Simulation summary

- ordered CdSe0.5S0.5 in Pmc21: HSE hole conductivity effective mass (directional harmonic mean) 0.405 mₑ
- Ba2AuO2I in R-3m: HSE unit-cell edge length a 4.360 Å, unit-cell parameter c 31.52 Å, volumetric mass density 6.053 g/cc, mean nearest-neighbour distance 2.472 Å, minimum interatomic distance 1.999 Å
- TaSn3S8 in C2/m, sheet, 1 layer: r2SCAN+D3(BJ) WF 5.57 eV
- FePdNi2N in P4/mmm, Zn substituting for Fe, 1 in 6: HSE density of electronic states g(E) within roughly 0.4 eV on either side of the Fermi level 0.229 states/eV per atom, DOS spin polarization near EF -45.77 %, total magnetic moment per cell 23.89 μB, maximum site-projected spin moment 3.237 μB
- FeTi2Si2(100) surface in P4/mbm, thickness t = 12.0 Å: r2SCAN+rVV10 (remark: doubtful) density of electronic states g(E) within roughly 0.2 eV on either side of the Fermi level 0.583 states/eV per atom, DOS spin polarization near EF -11.43 %, maximum site-projected spin moment 2.629 μB
- Ca2PdIn in P4/mmm: LDA calculated bandgap energy 0.00 eV
- Zn2CdTe3(100) surface in Cmc21, thickness t = 6.6 Å: r²SCAN calculated smallest valence-to-conduction band gap at the same k-point 2.681 eV
- La8SiSb5 in I-4, neutral lanthanum self-interstitial (La_i), supercell of 28 atoms: TM density of electronic states g(E) within roughly 0.4 eV on either side of the Fermi level 0.864 states/eV per atom
- TiCo4Pt in F-43m, neutral platinum vacancy (V_Pt), pure-element reservoirs, 24-atom supercell: TM (remark: doubtful: it includes the strain energy of another functional's geometry) defect formation enthalpy ΔHf 3.55 eV
- Hf4Ti3C2N5 in R3m: LDA (remark: doubtful: it includes the strain energy of another functional's geometry) enthalpy of formation -2.00 eV per atom
- ordered Zr0.75Ti0.25As in P3m1, neutral zirconium vacancy (V_Zr) (site 2 of 3), supercell of 32 atoms: SG4 density of electronic states g(E) within roughly 0.4 eV on either side of the Fermi level 0.431 states/eV per atom
- La2CuZn4Ga3 in P-4m2, neutral gallium vacancy (V_Ga) (4-fold site), pure-element reservoirs, 30-atom supercell: HSE (remark: doubtful: it includes the strain energy of another functional's geometry) defect formation enthalpy ΔHf 1.66 eV
- Ga2AlN2As in Pm, neutral arsenic on the gallium site (As_Ga) (site 1 of 4), supercell of 24 atoms: r²SCAN density of electronic states g(E) within roughly 0.4 eV on either side of the Fermi level 0.058 states/eV per atom
- cesium trifluoromethoxide (CsCOF3) in P21/c, aluminum incorporated on the carbon sublattice (Al_C), 12.5% Al doping: GGA-PBEsol total magnetic moment per cell 1 μB, maximum site-projected spin moment 0.717 μB
- In3AlNP3 in Cm, neutral aluminum on the indium site (Al_In) (site 2 of 6), supercell of 48 atoms: HISS calculated electronic gap between occupied and empty levels 0.068 eV
- ScTiIr(10-10) surface in P-62m, thickness t = 9.4 Å: LDA (remark: doubtful: it includes the strain energy of another functional's geometry) γ_surf 2.51 J/m²
- Ga5P2As2Sb in C2, (100) surface, 4.5 Å film: GGA-PBEsol γ_surf 1.15 J/m²
- Sr2SnO4 in P42/ncm, S substituting for O (site 2 of 3), 1 in 16: r²SCAN substitutional energy 3.95 eV
- YScZnIn in F-43m: r²SCAN density of electronic states g(E) within roughly 0.4 eV on either side of the Fermi level 0.640 states/eV per atom
- BaMn2Bi2 in I4/mmm: HSE (remark: not the ground state) magnetization M 1.89 Bohr magnetons per atom
- Ni6SiS2 in I4mm, gallium incorporated on the silicon sublattice (Ga_Si), substitution level 1/4: SCAN+rVV10 (remark: doubtful: it includes the strain energy of another functional's geometry) substitutional energy 0.52 eV
- TaNb2C2(11-20) surface in R-3m, thickness t = 7.8 Å: GGA-PBEsol density of electronic states g(E) within roughly 0.2 eV on either side of the Fermi level 0.637 states/eV per atom
- double perovskite MgLa2GeO6, antimony incorporated on the germanium sublattice (Sb_Ge), substitution level 1/7: HSE calculated widest DOS gap near the Fermi level EF 4.192 eV, calculated electronic gap between occupied and empty levels 1.302 eV, total magnetic moment per cell 1 μB, maximum site-projected spin moment 0.229 μB
- TaWCN(11-20) surface in P-6m2, thickness t = 7.3 Å: r²SCAN mean nearest-neighbour distance 2.113 Å, film thickness measured between the outermost atomic centers 5.780 Å, minimum interatomic distance 2.009 Å